compound, case, functional, remark, result
free-standing (011) slab of antipolar orthorhombic (Pbca) Hf0.5Zr0.5O2 with 7 cation layers, "indexed on a 10.0 × 5.2 × 5.1 Å cell, Hf and Zr in alternate planes, bare", r2SCAN+rVV10, not checked against measurements, surface energy (mean of both faces) 2.1 J/m²; energy above the bulk monoclinic (P21/c) polymorph 690.7 meV per cation; energy of the uncleaved crystal above the bulk monoclinic phase (space group P21/c) 21.6 meV per cation; absolute difference in E_vac between the top and bottom surfaces 0.04 eV
a free-standing (001) film of 6 cation layers cut from monoclinic (P21/c) ZrO2, with 1 × (O added as a peroxide) on each face per 27 Å² cell, LDA on r2SCAN+rVV10 geometries, not checked against measurements, "surface energy (mean of both faces, relative to the crystal and free O2 at 0 K) 1.6 J/m²; relative energy ΔE taking the bulk m-phase (P21/c) and isolated O2 at 0 K as zero 453.6 meV per cation; oxygen adsorption energy E_ads per adatom in the peroxo configuration, with respect to the clean film and O2 (exothermic if negative) -0.361 eV; absolute difference in E_vac between the top and bottom surfaces 0.01 eV"
M-phase (P21/c) HfO2 (-101) film with 8 layers of metal ions and vacuum on both sides, with 3 H2O taken up on each face per 35 Å² cell, LDA on r2SCAN+rVV10 geometries, the same calculation in r2SCAN+rVV10 missed its lab check, "surface energy (mean of both faces, relative to the crystal and free H2O at 0 K) -0.7 J/m²; adsorption energy per H2O relative to the bare film (negative if favorable) -1.722 eV"
free-standing β-Ga2O3 (100) slab (C2/m phase) with 8 cation layers, "indexed on a 12.2 × 3.0 × 5.8 Å cell, bare", r2SCAN+rVV10, not checked against measurements, surface energy (mean of both faces) 0.9 J/m²; energy relative to the bulk β (C2/m) phase 122.6 meV per cation; absolute difference in E_vac between the top and bottom surfaces 0.00 eV